Simulation summary

crystal	space group	system	theory	first-shell N bond distance (max.) [angstrom]	out-of-plane strain ε$_⊥$ for the (100) orientation [%]
Hf$_2$CN	Pmmn, orthorhombic	(100) in-plane biaxial strain of -1.6%	DFT (PBE)	2.331	0.854